DFT results

[SevenNet-0 (machine-learned potential)] tetragonal YMoSi (space group P4/nmm, no. 129): ΔH_f = -0.61 eV/atom
[GW (G0W0@PBE)] CaCl2 (space group Fm-3m), +2% biaxial strain in the (001) plane: calculated VBM–CBM gap = 7.70 eV; vs expt.: unstrained CaCl2 (Pnnm): band gap = 10.5 eV (single crystal, XPS and quantum yield)